{"compound": "amorphous indium zinc oxide with an atomic In:Zn ratio of 1:5", "system": "H atom (neighbours Zn at 1.63 Å (which has 3 O), In at 1.88 Å (5 O), Zn at 2.19 Å (4 O); nearest O at 2.56 and 2.62 Å) at interstitial H (charge -1; as H on metal; nearest metals Zn at 1.6 Å, In at 1.9 Å, Zn at 2.2 Å, Zn at 3.1 Å and In at 3.2 Å)", "method": "LAK on r²SCAN geometries", "remark": "such values missed their lab check, which had only other elements; a learned potential made the glass; usually not the lowest form at this charge; includes a lasting rearrangement of the glass", "quadrupole coupling C_Q of ²H [MHz]": 0.079, "field-gradient asymmetry η": 0.30}
{"compound": "non-crystalline Ru72Si18O10", "system": "rapidly cooled from the liquid state", "method": "GGA-PBEsol", "remark": "its elements have begun to separate, so it may depend on the cell's size; a learned potential made the glass", "typical distance from O to the nearest O [Å]": 2.51, "typical distance from O to the nearest Si [Å]": 1.67, "typical distance from O to the nearest Ru [Å]": 2.14, "typical distance from Si to the nearest Si [Å]": 3.01, "typical distance from Si to the nearest Ru [Å]": 2.36, "typical distance from Ru to the nearest Ru [Å]": 2.51}
{"compound": "gaseous InH3(OMe2)", "system": "name: (dimethyl ether)trihydridoindium", "method": "binary-encounter-Bethe (BEB) theory on Hartree-Fock orbitals with an ωB97M-V threshold", "remark": "this method missed its lab check", "peak total electron-impact ionization cross section [Å²]": 12.4}
{"compound": "single-layer NbOI2-type NbOClI with Cl up and I down", "system": "energy-minimized from a polar starting model", "method": "GGA-PBEsol", "remark": "not checked against measurements", "lattice constant along the metal-oxygen chain axis [Å]": 3.862, "lattice constant along the halogen-bridged axis [Å]": 7.110, "thickness between its outer atomic planes [Å]": 4.20, "metal dimerization (long minus short metal-metal distance across the halogen bridges) [Å]": 1.056, "in-plane 2D polarization [pC/m]": 101, "electrostatic potential step (vacuum above minus below) [V]": -1.001}
{"compound": "HCO adsorbed on Mo(110) with a precoverage of 7.1 CO nm⁻²", "system": "slab cell with a surface area of 1.12 nm²", "method": "RPBE//rev-vdW-DF2", "remark": "the same calculation in rev-vdW-DF2 missed its lab check on clean surfaces; the layer rearranges into a higher form than its reference, and a lower one may exist", "formation energy (against CH4(g), H2O(g) and H2(g)) [eV]": 1.76, "change in adsorption energy from the clean surface (positive if weaker) [eV]": 0.80}
{"compound": "4H-silicon carbide", "system": "vacancy–titanium defect pair (V_C–Ti_Si), lowest-energy structure taken separately for each charge", "method": "HSE06", "remark": "the spin is unsure; not checked against measurements", "lowest principal value of the elastic dipole (positive if it expands the crystal) (charge 0) [eV]": -8.8, "middle principal value of the elastic dipole (positive if it expands the crystal) (charge 0) [eV]": -2.3, "highest principal value of the elastic dipole (positive if it expands the crystal) (charge 0) [eV]": 12.2}
{"compound": "alpha-aluminum oxide", "space_group": "No. 167", "system": "nitrogen interstitial, spin magnetic moments of 2 and 1 μB in charge states +1 and 0, respectively", "method": "r²SCAN", "remark": "the same atoms are lower as another defect; such values missed their lab check", "relaxation energy (charge +1, from the geometry of charge 0) [eV]": 1.27, "Huang Rhys factor (charge +1, from the geometry of charge 0)": 26, "effective phonon energy (charge +1, along the +1/0 configuration coordinate) [meV]": 38, "relaxation energy (charge 0, from the geometry of charge +1) [eV]": 1.69, "Huang Rhys factor (charge 0, from the geometry of charge +1)": 27, "effective phonon energy (charge 0, along the +1/0 configuration coordinate) [meV]": 55}
{"compound": "bare (001) surface of monoclinic HfO2", "system": "Cl atom (bonded to Ta; Cl-Ta 2.31 Å) of intact adsorbed TaCl5, coverage 0.95 × 10¹⁴ cm⁻²", "method": "r²SCAN ΔSCF on r²SCAN+rVV10 geometries", "remark": "its lab check passed, but had no case like this; the surface is metastable, as it has a lower form; at best metastable, as a reacted form is lower", "core-level Cl 2p3/2 binding energy (from the vacuum level of the adsorbate-free surface, calibrated to one measured line) [eV]": 204.50}
{"compound": "amorphous In-Zn oxide (In:Zn = 1:3)", "system": "Zn atom (bonded to 4 O at 1.97 to 2.02 Å), defect-free, quenched sample 7", "method": "r²SCAN with semicore states", "remark": "such values missed their lab check; a learned potential made the glass; the sign means little, as η is near 1", "quadrupole coupling C_Q of ⁶⁷Zn [MHz]": 11.9}
{"compound": "TS for gas-phase protolytic ligand exchange between PtCl2(CO)2 and (CH3)2NNH2 forming Pt(CH3N(CH3)NH)Cl(CO)2 with release of HCl", "system": "singlet reaction channel", "method": "ωB97X-D3(BJ)", "Pt-Cl distance (breaking bond) [Å]": 3.57, "Pt-Cl Mayer bond order (breaking bond)": 0.10, "H-N distance (breaking bond) [Å]": 1.67, "H-N Mayer bond order (breaking bond)": 0.12, "Pt-N distance (forming bond) [Å]": 2.07, "Pt-N Mayer bond order (forming bond)": 0.81}
{"compound": "NbB2 (niobium diboride)", "space_group": "No. 191", "system": "vacancy-assisted titanium migration, Nb-site substitutional–vacancy pair, vacancy also on the Nb site", "method": "r²SCAN", "remark": "not checked against measurements; the ideal crystal is unstable in this method; activation energies built on it missed their lab check", "migration barrier (within the (001) plane) [eV]": 6.07, "upper bound on the migration barrier (in all three dimensions) [eV]": 8.45, "top of the highest hop in which the guest moves (above the lowest guest-vacancy pair) [eV]": 5.10}
{"compound": "Si2Cl6 on Co/Si-terminated CoSi(100) with 2.6 preadsorbed CH2CHCH2 per nm²", "system": "slab cell with a surface area of 1.17 nm²", "method": "rev-vdW-DF2", "remark": "it may split as it lands", "shortest bond from adsorbate Cl to surface Co [Å]": 2.28, "shortest bond from adsorbate Si to surface Co [Å]": 2.29, "longest Cl-Si bond length within the adsorbate [Å]": 2.34, "Si-Si bond length within the adsorbate [Å]": 2.38}